Simulation summary

compound & symmetry & case & method & remark & result \\
\hline
AuTlSe2 & I-4m2 & (100) surface, 3.7 Å film & DFT (r2SCAN) & - & surface energy γ 0.2 J m-2 \\
HfZr2N3 & Immm & (010) surface, 9.1 Å film & SevenNet-l3i5 (machine-learned potential) & - & surface energy γ 1.2 J m-2 \\
3R-MoSSe & R3m & sheet, 4 layers & DFT-LDA & doubtful & electron work function 3.7 eV \\
monoclinic Hf2ZrSTe3Se2 & Cm & - & DFT-LDA & doubtful: it includes the strain energy of another functional's geometry & alloy formation enthalpy from the Cm parent compounds Hf2ZrSSe5 and Hf2ZrSTe5 5.284 meV atom⁻¹ \\
tetragonal LaCuAl3 & I4mm & - & DFT (r2SCAN) & doubtful: it includes the strain energy of another functional's geometry & formation energy -0.5 eV atom⁻¹ \\
HfZr2Ti3N6 & Cm & S substituting for N (next to 1 Hf, 3 Ti and 2 Zr), 16.7% S & DFT (r2SCAN) & - & density of states within about 0.4 eV of the Fermi energy 0.398 states/eV per atom \\
Cu & Fm-3m & (111) surface, 10.3 Å film & DFT (PBEsol) & - & density of states within about 0.2 eV of the Fermi energy 0.319 states/eV per atom \\
rutile VO2 & - & (001)-oriented surface, 7.0 Å thick film & DFT (r2SCAN) & doubtful & surface energy γ 1.6 J m-2 \\